pristine tungsten (110) substrate, N atom (bonded to 3 Si, and to W of the surface) of intact adsorbed trisilylamine, coverage = 0.88/nm2
functional: RPBE ΔSCF on r2SCAN+rVV10 geometries
remark: not checked against measurements; partly dissociated, with a bond stretched by over 18%; at best metastable, as a reacted form is lower
core-level N 1s binding-energy shift (relative to N bonded to 3 Si in gaseous SiH3(NSi2H6), after adding the adsorbate-free surface's work function): -1.68 eV

C11b WSi2 (103)[010] symmetric tilt grain boundary containing interstitial H, one impurity atom per 1.00 nm²
functional: GGA-PBEsol
remark: not checked against measurements
segregation energy from an interstitial site in bulk WSi2 (negative if bound) (most stable site): -0.16 eV

gas-phase reaction Hf(NMe2)2(OH)2 → Hf(NMe2)2(OH) + OH
functional: r2SCAN-D4//PBE0-D3(BJ)
remark: not checked against measurements
bond dissociation enthalpy at 298 K: 529.5 kJ/mol

GaInO4Zn (R3m), Au_{Zn}, ordered structure, +1 charge state, defect concentration 1×10²⁰ cm⁻³, 300 K, RTA, electron-phonon scattering neglected
functional: PBEsol (partly with r2SCAN force constants) + T-matrix and Boltzmann transport
remark: the same calculation in r2SCAN missed its lab check on dopants that give free carriers; the defect's scattering is probably a little low; the real, disordered material conducts heat much less well
phonon frequency (below which 50% of the heat is carried): 1.2 THz
phonon mean free path (below which 50% of the heat is carried): 250 nm

amorphous InGaZnO_x (In/Ga/Zn molar ratio 1/2/1), O atom (bonded to 1 In and 2 Ga; 2.77 Å from the defect) at an O vacancy holding one H (charge -1; as H on metal; the missing O was bonded to 1 In and 2 Ga; nearest metals Ga at 1.9 Å, In at 2.5 Å, Ga at 2.7 Å, In at 3.0 Å and In at 3.6 Å)
functional: HSE06 on r2SCAN geometries
remark: such values missed their lab check; a learned potential made the glass; metals trap two of the electrons, and in HSE06 such forms are almost never as stable as charge +1; includes a lasting rearrangement of the glass
quadrupole coupling C_Q of ¹⁷O: 4.95 MHz

Ta at the (10-12)[1-210] symmetric tilt grain boundary in hcp Ru, 1.46 solute atoms per nm²
functional: GGA-PBEsol
remark: the same calculation in r2SCAN missed its lab check
segregation energy from its most stable site in bulk Ru (negative if bound) (most stable site): -0.56 eV

amorphous Al2O3 surface at a coverage of 7.2 F atoms per nm², surface Al atom (bonded to 2 F and 2 O; 1.0 Å below the surface's top heavy atom)
functional: r2SCAN ΔSCF on r2SCAN+rVV10 geometries
remark: its lab check passed, but had no case like this; one small patch, and a learned potential made the glass; the surface is metastable, as it has a lower form; its calibration, in a metal, may not carry over
core-level Al 2p3/2 binding energy (from the vacuum level, calibrated to one measured line): 81.18 eV

MoO2Cl2 + HI → MoO(OH)Cl2I (addition, gas phase)
functional: transition-state theory with Eckart tunneling on PW6B95-D3(BJ)//ωB97X-D3(BJ)
remark: not checked against measurements; may be far slower at low pressure
log10 of the rate constant in cm³ molecule⁻¹ s⁻¹ (100 °C, high-pressure limit): -22.0
log10 of the rate constant in cm³ molecule⁻¹ s⁻¹ (200 °C, high-pressure limit): -20.3
log10 of the rate constant in cm³ molecule⁻¹ s⁻¹ (300 °C, high-pressure limit): -19.1
log10 of the rate constant in cm³ molecule⁻¹ s⁻¹ (400 °C, high-pressure limit): -18.2

TiN(001)/a-HfO2/TiN(001) (+5.2 O/nm²), O atom (bonded to 2 Hf at 1.95 to 1.96 Å with an angle of 141°; 4.5 Å into the amorphous HfO2 from the electrode's outer plane) in a stack
functional: r²SCAN
remark: one small model of the interface; the stack has a lower, rebuilt form
Bader charge of O (ground state): -1.28 e
gain of electrons on the atom with a core hole (in the bands within about 1 eV of the Fermi level): 0.00

gadolinium-doped wurtzite Al0.67Sc0.33N (4.17% of cation sites), σ = 0, single SQS configuration, Al30Sc16Gd2N48
functional: r2SCAN+rVV10
density: 3.692 g/cm³
effective polar phonon frequency (perpendicular to c): 595 cm-1
effective polar phonon frequency (along c): 472 cm-1

Al3Pd2 (P-3m1), V_Pd-V_Al divacancy
functional: r²SCAN
remark: not checked against measurements; a lower path may exist
migration volume (in the basal plane): -7.3 Å³
magnitude of the saddle's imaginary frequency (in the basal plane): 2.5 THz

the gas-phase reaction SiCl3(NHEt) → SiCl3(NH2) + C2H4
functional: ωB97M(2)//PBE0-D3(BJ)
remark: not checked against measurements
activation enthalpy at 298 K (one step): 311.2 kJ/mol

4H-CSi, H_{i}–C_{Si} complex, 4H polytype, charge +1, Cs symmetry, local vibrational mode: the 3rd highest of 6
functional: r²SCAN
remark: may lie within the host's longitudinal optical band
isotope shift of the harmonic wavenumber (D in place of the defect's H): -6.9 cm-1
harmonic H/D wavenumber ratio (D in place of the defect's H): 1.007
isotope shift of the harmonic wavenumber (¹³C in place of ¹²C at the defect's C): -14.8 cm-1

near-interface oxygen vacancy in a-Al2O3/a-InGa3Zn2O8, distance to interface 2 = 3.1 Å, in a-Al2O3, Al coordination number 3
functional: TASK
remark: one site in one model; one charge is only metastable; a lower structure may be missing; the same calculation in HSE06 missed its lab check
transition level above valence band of amorphous InGa3Zn2O8 (+2/+1): 3.45 eV
transition level above valence band of amorphous InGa3Zn2O8 (+2/0): 3.23 eV

2H-MoS2 (P63/mmc) with 12.5% of the Mo atoms replaced by Ta (2.3×10²¹ cm⁻³), bulk layered host at its undoped r2SCAN+rVV10 lattice constants, regularly spaced neutral dopants, without spin-orbit effects
functional: TASK on r2SCAN+rVV10 geometries
remark: the same calculation in HSE06 missed its lab check; the band edge that is followed isn't the host's outermost in this method
calculated change in the band gap on doping (between the host-like band edges): -0.167 eV

gaseous C6F14⁺, doublet, cation of: perfluorohexane
functional: ωB97X-D3(BJ)
lowest Hirshfeld spin population on one C atom: 0.03
highest Hirshfeld spin population on one C atom: 0.14